Calculated properties

Calculations on a recoiling Al atom in Al1 Sb1 in F4̄3m (PKA coordinated by 4 Sb, 144-atom supercell, 0 K, recoil about 3° off [110] and 38° from the direction to a bonded neighbor, impact parameter 0.2 Å with the Al atom 4.4 Å ahead, single trajectory, PKA energy 11.9 eV) with r²SCAN molecular dynamics yield a PE at 406.05 fs, referenced to the perfect lattice of 7.80 eV, a PE at 610.58 fs, referenced to the perfect lattice of 7.51 eV, a PE at 914.6 fs, referenced to the perfect lattice of 5.05 eV and a PE at 1367.49 fs, referenced to the perfect lattice of 5.32 eV.
Calculations on one Ar atom in glassy As₂Se₃ (energetically preferred site in one glass model, centered 2.83 Å from the nearest atom of the unperturbed network, closest approach Ar–Se at 3.26 Å) with r²SCAN on r²SCAN+rVV10 geometries (remark: not checked against measurements; a learned potential made the glass) yield a binding energy of the dissolved species in the host (free gas as zero, negative if bound) of 0.21 eV.
Calculations on a free-standing 0.71 nm thick (001) film of Al3 Os2 in I4/mmm (5 atomic planes, Al termination top and bottom, bulk-truncated d_12(Al–Os) = 1.26 Å, 300 K, I ∥ [010]) with PBEsol + non-self-consistent spin-orbit coupling on rescaled r²SCAN geometries (remark: not checked against measurements) yield a ballistic conductance normalised to width of 4.76 G₀/nm, a ballistic conductance per unit cross-sectional area of 0.521 ×10¹⁵ S/m², a ballistic conductance per unit area relative to bulk of 0.922 and a relative conductivity σ/σ_bulk (constant-τ approximation, same τ for both) of 1.19.
With r²SCAN+rVV10//rev-vdW-DF2, we obtain for F transfer from Al(CH₃CH(CH₂)CH₃)F* to the Al-terminated D023-ZrAl₃(110) surface, forming Al(CH₃CH(CH₂)CH₃)* + F* (remark: the same calculation in rev-vdW-DF2 missed its lab check) a reaction barrier measured from the adsorbed reactant of 0.47 eV.
With r²SCAN+rVV10, we obtain for the band of the antisymmetric N-H stretch of weakly hydrogen-bonded NH2 bonded to Si (one mode per cell) at the reacting site before the step N-HfCl(NH2)2* + NH3 → N-Hf(NH2)3* + HCl (earlier: HfCl4 binds at N-H and loses Cl as HCl, then NH3 replaces the grafted group's Cl with NH2, releasing HCl (twice)) on NH₂/NH-terminated β-Si₃N₄(0001) (6.0 NH₂ nm⁻², 6.0 NH nm⁻²) (slab model with a cell area of 1.5 nm²) (remark: not checked against measurements) an infrared band strength per cell for out-of-plane polarisation of 2.1 km/mol.
With RPBE//rev-vdW-DF2, we obtain for HCOOH(ads) on Cl-precovered Ru(0001) with an Cl areal density of 5.9 × 10^14 cm⁻² (periodic surface cell of 1.02 square nanometres) (remark: the same calculation in rev-vdW-DF2 missed its lab check on clean surfaces) an E_ad (negative = bound) of -0.05 eV and a shift in adsorption energy vs. the clean surface (positive if weaker) of 0.14 eV.
Calculations on a Si dangling bond (backed by three Si, a centre of the Pb family) near the interface of SiO₂ on a Si(001) substrate (model #3) (0.9 Å into the Si from interface 1, total charge 0, reaction: Si• + H2 → Si-H + H) with HSE06 (remark: one path at one site in one model; this method missed its lab check) yield a reaction energy referenced to isolated reactants, with the products fully separated of 1.09 eV.
Calculations on a Zn atom (bonded to 3 O at 1.97 to 2.11 Å and 1 N at 2.05 Å; bonded to the added N; 0.4 Å into the amorphous InGaZn4O7 from the interface) at an O vacancy with 2 N in place of 2 O beside it (charge +3; spin moment 1 μB; 0.8 Å into the amorphous Al2O3 from the interface) in a stack of amorphous InGaZn₄O₇ capped with amorphous Al₂O₃ with PBEsol ΔSCF on HSE06 geometries (remark: atoms' shifts narrowly missed their lab check; one small model of the interface; the mean of any spin-split line; includes a wider rearrangement of the stack; atoms move off their sites) yield a defect-induced shift in the Zn 2p binding energy of the same atom of 0.74 eV.
Calculations on an N atom (in C5H4N; bonded to 2 C, and to Pt of the surface) of reacted pyridine (split into C5H4N (on O and Pt) and H (on Pt)) on Pt(111), with a quarter layer of O in fcc hollows (2×2) (coverage 0.94 per nm²) with RPBE ΔSCF on r²SCAN+rVV10 geometries (remark: its lab check passed, but had no case like this; other products may be lower) yield an E_B(N 1s) (E_F = 0, calibrated to one experimental line) of 398.70 eV.
Calculations on a Si vacancy near the interface of ZrO2/SiO2 on Si(001) (1.7 Å into the Si from interface 1, the upper (001) face of Si against SiO2, at a site bonded to 4 Si) with TASK (remark: one site in one model; one charge is only metastable; a nearby site is lower; a lower state of another sort isn't counted; includes a wider rearrangement of the stack; not converged with the cell's size; the same calculation in HSE06 missed its lab check) yield a -1/-2 trap level above the silicon valence band edge of 1.10 eV.
Calculations on a gain peak (mostly the antisymmetric C-H stretch of CH3 bonded to C) in the infrared difference spectrum (after less before, reacting groups only, field normal to the surface, 20 cm-1 line width) of the step Ru(EtCp)2 → C14H17Ru* + H* (Ru(EtCp)2 dissociates at a C-H bond of an ethyl's CH3) on Ir(111), with a quarter layer of O in fcc hollows (2×2) (1.0 nm² cell) with r²SCAN+rVV10 (remark: not checked against measurements; the product may have lower forms) yield an IR intensity gain per cell, expressed as a single line of equal peak height of 3.2 km/mol.
Calculations on a Zn atom (bonded to 4 O; 2.73 Å from the defect) at an O vacancy with one H 2.5 Å away (charge -1; as H on metal; the missing O was bonded to 1 In and 3 Zn; the metals nearest to the vacant site are In at 1.6 Å, Zn at 1.8 Å, Zn at 1.8 Å, Zn at 2.1 Å and In at 3.4 Å) in amorphous indium zinc oxide with an atomic In:Zn ratio of 1:2 with LAK on r²SCAN geometries (remark: such values missed their lab check; a learned potential made the glass; it may ionize in a larger cell; metals trap two of the electrons, and in HSE06 such forms are almost never as stable as charge +1) yield a nuclear quadrupole coupling constant C_Q of ⁶⁷Zn of 24.4 MHz.
Calculations on an In atom (with a share of the trapped electrons; neighbours O at 2.08, 2.10, 2.12 and 2.22 Å; nearest metal In at 2.99 Å; 1.99 Å from the defect) at an O vacancy with one H 2.5 Å away (charge -1; as H on metal; the missing O was bonded to 4 In; the metals nearest to the vacant site are In at 1.9 Å, In at 2.0 Å, In at 2.0 Å, In at 2.4 Å and In at 3.7 Å) in amorphous In-Ga-Zn oxide (In:Ga:Zn = 4:1:1) with LAK ΔSCF on r²SCAN geometries (remark: not checked against measurements; a learned potential made the glass; the structure isn't a minimum in HSE06; it may ionize in a larger cell; metals trap two of the electrons, and in HSE06 such forms are almost never as stable as charge +1; includes a lasting rearrangement of the glass; without the cell's charged background, about 0.2 eV higher per unit of positive charge) yield an In 3d core-level shift (CLS) from the mean In binding energy in the pristine film of -0.48 eV.
Calculations on a near-interface Ga dangling bond with three N back-bonds at Al₂O₃/Al₀.₂₅Ga₀.₇₅N(0001) (0.9 Å into the Al0.25Ga0.75N from interface 1, the Ga face, (0001), of Al0.25Ga0.75N against Al2O3, total charge 0, reaction: Ga-H → bare Ga + H on a nearby anion) with r²SCAN + transition-state theory with a kT/h prefactor (remark: one path at one site in one model; not checked against measurements) yield a log₁₀ of the forward reaction rate (s⁻¹) including zero-point energy at 125 °C of -16.5, a log₁₀ of the forward reaction rate (s⁻¹) including zero-point energy at 400 °C of -4.3, a log10 k_r (s⁻¹, ZPE-corrected, T = 125 °C) of 6.2 and a log10 k_r (s⁻¹, ZPE-corrected, T = 400 °C) of 9.2.
Calculations on the gas-phase ligand exchange RuOF4 + Zn(C2H5)2 → RuO(C2H5)F3 + Zn(C2H5)F with PW6B95-D3(BJ)//ωB97X-D3(BJ) (ωB97X-V for some structures) (remark: not checked against measurements; a lower saddle may exist) yield a singlet TS enthalpy relative to isolated reactants (T = 298 K) of -26.2 kJ mol⁻¹.
With r²SCAN+rVV10, we obtain for the band of the bend of CH bonded to two C and Co (mixed with the C-C stretch of CH bonded to two C and Co; the 4th highest in wavenumber of 6 such; 2 modes per cell) at the reacting site after the step CoCp(CO)2 → Co(C5H5)(CO)* + CO* on bare Rh(111) (1.0 nm² cell) (remark: not checked against measurements; the product may have lower forms) an infrared band strength per cell for out-of-plane polarisation of 0.5 km/mol.
With HSE06 on r²SCAN geometries, we obtain for an O atom (bonded to 4 In; 3.12 Å from the defect) at an O vacancy holding one H (charge +1; as H on metal; the missing O was bonded to 2 In and 1 Ga; nearest metals Ga at 1.7 Å, In at 2.2 Å, In at 2.3 Å, In at 3.6 Å and In at 3.7 Å) in amorphous indium gallium oxide with an atomic In:Ga ratio of 1:1 (remark: such values missed their lab check; a learned potential made the glass) a ¹⁷O C_Q of -1.93 MHz.
With r2SCAN, we obtain for Mn replacing Ga in α-Ga₂O₃ (q = +1, 3 unpaired spins) an on-site IFC of Mn (softest axis) of 27.1 eV/Å², an intermediate principal value of the onsite force-constant tensor Φ_ii of the manganese atom of 29.1 eV/Å² and an on-site spring constant k_max of manganese in the direction of greatest stiffness of 29.1 eV/Å².
Calculations on Sb replacing Si in sinoite (Si₂N₂O) (total magnetic moment 1 μB for q = -2 and 0 μB for q = -3, metastable configuration at q = -3) with r2SCAN (remark: one charge is never the lowest (negative U); the same atoms are lower as another defect; such energies were too low in their lab check) yield a vertical photoionisation energy for electron release from charge state -3 of 1.91 eV and a vertical luminescence energy for valence-band hole capture, initial defect charge -3 of 3.72 eV.
With optB88-vdW on rev-vdW-DF2 geometries, we obtain for an ordered monolayer of the thiol C11H22S (R-SH → RS* + ½ H2, R = undec-10-enyl) on Ta(110) (clean surface) (grafting density 3.72 molecules/nm², 2 per simulation cell) (remark: not checked against measurements; noisy by about 0.05 eV) a bare-surface work function Φ_0 of 4.98 eV.
With r²SCAN molecular dynamics, we obtain for the recoil ejection of F from the surface of m-HfO₂(1̄11) bearing 2.3 nm⁻² terminal and 2.3 nm⁻² bridging OH, then dosed with 0.8 nm⁻² HF (F atom 0.16 Å below the topmost atom, with 1 F-Hf bond to the surface, 8.036 eV recoil along the outward surface normal, 1.31 nm² cell, 0 K, single trajectory) an outward normal displacement of F at t = 6.12 fs of 0.54 Å, an outward normal displacement of F at t = 12.89 fs of 1.07 Å, an outward normal displacement of F at t = 19.12 fs of 1.52 Å, an outward normal displacement of F at t = 27.3 fs of 2.05 Å, an outward normal displacement of F at t = 36.16 fs of 2.59 Å and an outward normal displacement of F at t = 43.66 fs of 3.01 Å.
Calculations on a Ga atom (bonded to 4 O; 3.45 Å from the defect) at interstitial H (charge +1; as a hydroxyl; nearest metals Zn at 2.4 Å, Zn at 2.4 Å, Zn at 2.6 Å, Ga at 2.7 Å and Zn at 2.7 Å) in amorphous gallium zinc oxide with an atomic Ga:Zn ratio of 1:1 with LAK on r²SCAN geometries (remark: such values missed their lab check; a learned potential made the glass; includes a lasting rearrangement of the glass) yield a ⁷¹Ga quadrupole coupling constant (C_Q) of -20.5 MHz.
With RPBE on r²SCAN geometries, we obtain for Ge replacing Pt in Al2 Pt1 in Fm3̄m (remark: not checked against measurements) a solution energy of Ge relative to bulk Ge and bulk Pt of 2.01 eV.
With transition-state theory on HSE06-D3(BJ)//r²SCAN+rVV10, we obtain for the reaction AsH2C(CH3)3(g) + Cl* → AsHC(CH3)3* + HCl(g) (exchange with a surface group; the molecule's H atom bonds to the surface group's Cl atom, and the rest of the molecule stays on the surface) at a surface Ga atom on otherwise clean GaAs(001)-c(4×4)α (a neighbouring As bears H, the dimer is the middle one of its block, 1.28 nm² cell) (remark: not checked against measurements; the barrier may be largely the molecule's release from another site) a log10(k/s⁻¹) from the adsorbed state at 400 °C of 0.5, a log10(k/s⁻¹) from the adsorbed state at 550 °C of 2.8 and a log10(k/s⁻¹) from the adsorbed state at 700 °C of 4.4.